Computed values

At the r2SCAN+rVV10 level, I substituting for Te in HfSiTe (P4/nmm) (1 in 8) shows a N(E) within ~0.4 eV of E_F of 0.223 states/eV per atom.
According to BLYP, W has a N(E) within ~0.4 eV of E_F of 0.487 states/eV per atom.